HSE06 gives K3Na3(NO2)Br5 [Cm] a calculated direct band gap of 4.71 eV.
r2SCAN+rVV10 predicts that strontium bismuth oxide (Sr4Bi2O) [I4mm] has a minimum optical phonon frequency at q = 0 of 55 cm⁻¹, an ω_max(Γ) with LO–TO splitting of 325 cm⁻¹ and a mean infrared-active phonon frequency of 81 cm⁻¹.
r2SCAN+rVV10 with independent particles and HSE06's gap, at long wavelengths predicts that sodium mercury phosphide (Na4HgP2) [R-3m] has a static birefringence Δn (IPA) of 0.809 and an independent-particle refractive index in the long-wavelength limit of 2.44.
LDA gives CaCu [Pm-3m] a cell volume per atom of 20.0 Å³/atom.
r²SCAN gives lead niobium molybdenum sulfide (Pb2NbMoS4) [P-6m2] a width of the photon-energy interval showing hyperbolic behaviour of 0.68 eV, a chroma in the L*a*b* color space of 4, a CIE 1976 lightness (L*) of 72, an a* value of -2, a CIE 1976 colour parameter b* of -3 and a lowest plasma energy ħω_p over all polarisations of 1.25 eV.
r2SCAN+rVV10 gives BiOF [Pnma] a highest zone-centre vibrational wavenumber excluding the longitudinal-optical (LO) shift of 516 cm⁻¹, a position of the strongest Raman peak between 120 and 400 cm⁻¹ of 220 cm⁻¹, a Raman scattering efficiency of the strongest peak in the 120–400 cm⁻¹ range of 601.8 10⁻⁹ per cm and steradian, a total Raman dS/dΩ (non-LO modes, 120–400 cm⁻¹) of 1290.4 10⁻⁹ per cm and steradian and an integrated intensity of the strongest Raman peak between 120 and 400 cm⁻¹ relative to the whole spectrum of 42 %.
HSE06 gives K3RhH4F10 [P-1] a calculated direct band gap of 4.46 eV.
r²SCAN gives Nb4NiP [P4/nbm] a cell volume per atom of 15.6 Å³/atom.
HSE06 predicts that rubidium samarium selenide (RbSmSe2) [R-3m] (remark: 4f levels left out) has a calculated VBM–CBM gap of 2.64 eV.
r2SCAN+rVV10 gives rubidium lutetium fluoride (Rb3LuF6) [I4/mmm] a density ρ of 4.10 g/cm³, an energy relative to competing phases of 120 meV per atom and an energy of cohesion of 4.71 eV/atom.
PBE gives titanium aluminum nitride (Ti3AlN) [P63/mmc] a density ρ of 4.31 g/cm³, an energy relative to competing phases of 101 meV per atom, an energy of cohesion of 5.80 eV/atom and a density of states at the Fermi level of 0.86 per eV per atom.
r²SCAN gives RhSiP [Pmn21] an E_f of -0.57 eV/atom.
HSE06 predicts that bismuth orthotantalate [P2/c] has a net spin moment of 0.00 μB/atom.
r²SCAN gives La3Zn2Sb3O14 [R-3m] a m*_DOS,e of 0.38 m₀, a minimum directional electron effective mass of 0.38 m₀, a m*_e along the heaviest axis of 0.42 m₀, a vertical energy gap from the conduction band edge to the next band up of 1.16 eV, a hole DOS mass of 3.28 m₀ and a minimum eigenvalue of the hole effective-mass tensor of 1.09 m₀.
r²SCAN predicts that BiWAsO6 [Pc] has a net spin moment of 0.00 μB/atom.
r2SCAN+rVV10 gives thallium(I) dihydrogen phosphite [P1] a calculated VBM–CBM gap of 4.59 eV.
r2SCAN, of the electrons alone, at long wavelengths gives sodium lithium antimonide (NaLi2Sb) [F-43m] a refractive index (RI) of 2.939 and a Δn of 0.000.
r²SCAN gives MgBeC [P4/nmm] a density ρ of 2.77 g/cm³, an energy relative to competing phases of 185 meV per atom and an energy of cohesion of 4.33 eV/atom.
the Bethe-Salpeter equation (on r2SCAN's bands) predicts that strontium tin fluoride (SrSnF4) [P4/nmm] has a lowest singlet exciton binding energy from the Bethe–Salpeter equation of 0.976 eV, a splitting between the lowest singlet and the lowest bright exciton of 0.000 meV, a splitting between the lowest singlet and the first non-dark singlet of 0.000 meV, a total oscillator strength f_tot of the first bright exciton of 7.54 per nm³, a lowest bright exciton oscillator strength for optimally polarised light of 11.3 per nm³ and an exciton singlet–triplet splitting of 611.9 meV.
r²SCAN gives lithium cadmium germanide (Li2CdGe3) [I-42d] a density ρ of 4.99 g/cm³, an energy relative to competing phases of 18 meV per atom, an energy of cohesion of 2.85 eV/atom and a density of states at the Fermi level of 0.01 per eV per atom.
r²SCAN gives ThRh2B2 [I4/mmm] an electron-phonon resistivity at 300 K along the direction of highest conductivity of 7.44 micro-ohm cm, an electrical resistivity anisotropy ratio (max/min) of 3.36, a phonon-limited resistivity at 77 K from the Ziman formula (r2SCAN) of 2.12 micro-ohm cm, a r2SCAN relative temperature coefficient of the electron-phonon resistivity, d(ln ρ)/dT, at 300 K of 0.393 % per K, a r2SCAN Drude scattering time τ at 300 K of 16.4 fs and a ħω_p (r²SCAN) of 4.62 eV.
r²SCAN predicts that Sr3Ir(CN)3 [P63/m] has a density ρ of 4.78 g/cm³, an energy relative to competing phases of -79 meV per atom and an energy of cohesion of 5.75 eV/atom.
r²SCAN predicts that Na2CuBi intermetallic [Cmcm] has a density ρ of 5.15 g/cm³ and an energy relative to competing phases of 83 meV per atom.
PET-MAD, on structures that it relaxed and DFT didn't gives the (001) facet of strontium palladium silicide (SrPd2Si2) [P4/nmm] (remark: on the second side of (001), nearest to Pd) a H2 dissociation barrier starting from the gas-phase molecule, with energies and relaxed structures from a machine-learned interatomic potential of 0.14 eV, a MLIP transition-state energy for H2 dissociation on MLIP-relaxed structures of 0.14 eV and an E_ads(dissociated H2, adjacent fragments, MLIP//MLIP) of -0.49 eV.